Calculated properties

compound	symmetry	system	method	remark	result
rhombohedral Fe8Al3 intermetallic	R-3m	(10-11) surface plane, film thickness 10.3 Å	SevenNet-l3i5 (machine-learned potential)	-	surface energy σ 2.00 J m-2
monoclinic Ta5WCN5	Pm	neutral tantalum vacancy (site 5 of 5), 24-atom simulation cell, with respect to the elemental phases	HSE	doubtful: it includes the strain energy of another functional's geometry	formation enthalpy 4.45 eV
Zn12Sb5As3O24	P1	-	DD-RSH-CAM	-	computed E_gap 5.75 eV
hexagonal yttrium silicide Y5Si3	P63/mcm	-	HSE	-	mean density of states in a window of roughly ±0.4 eV centred on EF 0.429 states/eV per atom
monoclinic magnesium zinc oxide MgZn5O6	Pm	zinc-site silver (site 3 of 5), 1 out of 10	GGA-PBEsol	-	total magnetization of the cell 1 μB; max. atomic spin moment ms 0.289 μB
BaWO4	P21/m	N substituting for O (site 2 of 3), 1 in 16	v2-sregTM	-	total magnetization of the cell 1.01 μB; max. atomic spin moment ms 0.453 μB
trigonal titanium silicide TiSi2	P3212	titanium-site bismuth, 1 out of 9	SevenNet-0 (machine-learned potential)	-	substitution energy 4.70 eV
Ga2SeSTe	Cc	-	r²SCAN	-	enthalpy of formation -0.66 eV/atom
cubic TiCo4Cu intermetallic	F-43m	copper-site zinc, 1 out of 4	GGA-PBEsol	doubtful	total magnetization of the cell 14.57 μB
monoclinic La6Bi3SbTe2	C2/m	neutral bismuth vacancy (site 2 of 2), 36-atom simulation cell, with respect to the elemental phases	r²SCAN+D3(BJ)	doubtful: it includes the strain energy of another functional's geometry	formation enthalpy 3.91 eV
4H-Ag	P63/mmc	substitutional zinc atom (site 2 of 2), 1 out of 36	PET-OMat-S (machine-learned potential)	-	substitution energy -0.20 eV
ZrTi3V2C6	C2/m	(100) surface, 13.7 Å film	GGA-PBEsol	-	mean density of states in a window of roughly ±0.2 eV centred on EF 0.434 states/eV per atom
monoclinic copper cadmium aluminum telluride CuCdAlTe3	Cm	-	r²SCAN	-	V/N 29.8 Å³/atom
hexagonal magnesium zirconium selenide MgZrSe2(10-10) slab	P63/mmc	film thickness 9.6 Å	GGA-PBEsol	-	surface energy σ 1.09 J m-2
rhombohedral RuPt intermetallic	R-3m	-	r²SCAN	-	mean density of states in a window of roughly ±0.2 eV centred on EF 0.905 states/eV per atom; average band velocity magnitude at EF 5.632 10⁵ m/s
tetragonal RbK2TeH	P4/mmm	tellurium-site bromine, 1 out of 8	r²SCAN	-	a-axis lattice constant 5.395 Å; unit-cell parameter c 5.678 Å; lattice volume change on a per-atom basis 2.729 %
hexagonal magnesium rhodium silicide Mg2RhSi	P63/mmc	-	r²SCAN	-	a-axis lattice constant 4.165 Å; unit-cell parameter c 8.879 Å; density 4.472 g/cm3; average nearest-neighbor distance 2.608 Å; minimum distance between any two atoms 2.405 Å
cubic TiNbMoCo intermetallic	F-43m	-	SOGGA	-	mean density of states in a window of roughly ±0.4 eV centred on EF 0.728 states/eV per atom
hexagonal Zr5Pb3 intermetallic	P63/mcm	-	HSE	-	mean density of states in a window of roughly ±0.4 eV centred on EF 0.442 states/eV per atom
tetragonal AgAlSiTe4	I-4	-	r²SCAN	-	a-axis lattice constant 6.165 Å; unit-cell parameter c 11.46 Å
hexagonal cesium lithium molybdenum oxide CsLiMoO4	P63	-	HSE	doubtful	hole effective mass mh* harmonically averaged over directions 5.074 m_e
orthorhombic magnesium ruthenium silicide MgRuSi4	Fmmm	-	MN12-L	-	mean density of states in a window of roughly ±0.4 eV centred on EF 0.132 states/eV per atom
IrB	P-6m2	(11-20) surface, 10.6 Å film	r²SCAN	-	work function Φ 5.40 eV
triclinic Mg2Cd4Se5Te	P1	selenium-site phosphorus (site 5 of 5), 1 out of 20	SG4	doubtful: it includes the strain energy of another functional's geometry	substitution energy 2.32 eV